γ′-Co₃Ti by DFT (PBE) => DOS within ~0.2 eV of E_F 1.369 states/eV per atom, average Fermi velocity 2.361 10⁵ m/s, spin polarisation of the electronic states near the Fermi level -34.00 %, maximum local spin moment 0.849 μ_B
SnPbTe₂, (110)-oriented slab, about 10 Å thick ({100} on the underlying cubic axes) by r²SCAN+rVV10 => electron affinity (EA) 3.77 eV
orthorhombic SnZnCu [Fmmm], (110) surface, 4.5 Å film by DFT (PBE) => E_surf 0.58 J/m2
trigonal SnGe₂SeTe₂ [P3m1], (11-20) surface, 4.2 Å film by rSCAN (remark: doubtful: it includes the strain energy of another functional's geometry) => E_surf 0.19 J/m2
orthorhombic TiHfSiGe [Pmmm] by DFT (PBEsol) => lattice constant a 3.746 Å, lattice parameter b 3.799 Å, unit-cell edge length c 4.580 Å
orthorhombic Ta₄PbCaLi₄O₁₄ [Cmmm] by DFT (PBEsol) (remark: doubtful: the cell and its end members may not have kept one structure) => mixing enthalpy with respect to I4/mmm Li₂PbTa₂O₇ and I4/mmm Li₂CaTa₂O₇ 2.434 meV atom⁻¹
WTaSe₄, 2D form by r2SCAN meta-GGA => DOS within ~0.4 eV of E_F 0.418 states/eV per atom
TiSn3O8 [R-3] by rigid-ion Morse (force field) (remark: doubtful: the cell and its end members may not have kept one structure) => mixing enthalpy with respect to Pa-3 SnO₂ and Pa-3 TiO₂ -9.826 meV atom⁻¹
Ga₆Te₃Se₂S, 2D form by DFT (PBE) => mean nearest-neighbour (NN) spacing 2.515 Å, distance between the outermost atomic planes 4.944 Å, lattice constant a 6.845 Å, average distance from Se to its 3 nearest neighbors 2.556 Å, average distance from S to its 3 nearest neighbors 2.427 Å
monoclinic Sn₂ZrTiS₈ [C2/m] by PET-OMat-S (machine-learned potential) => bulk modulus B 38 GPa
3C-SiC [F-43m], N substituting for C, 1 in 27 by HSE06 hybrid DFT => calculated max. energy gap near E_F 2.182 eV, calculated ε(lowest unoccupied) − ε(highest occupied) 0.000 eV; vs measured: undoped SiC (β (cubic, diamond-type), F-43m): band gap = 2.2 eV
Ta2O5 [Pmmn], (010) surface, 13.0 Å film by DFT (PBEsol) => electron affinity (EA) 4.73 eV; vs measured: Ta2O5 (phase not stated): electron affinity = 3.3 eV
Ge₂N₂O, (110)-oriented slab, about 9 Å thick, with As for the outermost N by HSEsol => calculated smallest valence-to-conduction band gap at the same k-point 1.147 eV
hexagonal NbTa₂N₃ [P-6], Zr on the Ta site (ZrTa) (3-fold site), 25% Zr by r2SCAN meta-GGA => DOS within ~0.4 eV of E_F 0.132 states/eV per atom
orthorhombic AuLa [Cmcm], (010) surface, 11.4 Å film by DFT (PBEsol) => DOS within ~0.2 eV of E_F 1.018 states/eV per atom
trigonal AlInSb₂ [P3m1], (11-20) surface, 8.9 Å film by DFT-LDA => ionization potential 5.06 eV